DFT (r2SCAN) gives Sc<sub>2</sub>PtSi (Amm2, orthorhombic) an ε<sub>1</sub> at 633 nm of -0.46 and an imaginary part of the dielectric function at 633 nm of 21. DFT (r2SCAN) predicts that MnNi<sub>2</sub>Ge<sub>3</sub> (Cmmm, orthorhombic) has a zz component of the Mn electric-field-gradient tensor in its principal axis system of 4.08 ×10²¹ V/m², a η<sub>Q</sub>(Mn) of 0.84, a size of the Mn NMR quadrupolar coupling C<sub>Q</sub> of 32.6 MHz, a highest-frequency Mn NQR line of 8.84 MHz, a zz component of the Ni electric-field-gradient tensor in its principal axis system of -2.40 ×10²¹ V/m² and a η<sub>Q</sub>(Ni) of 0.58.